CsGeCl3 (Cmc21) / HSE06 / calculated band gap 2.4 eV